compound; space group; functional; cell volume per atom [Å^3/atom]
monoclinic Ti8Ru13Ge7; Cm, monoclinic; r²SCAN; 13.9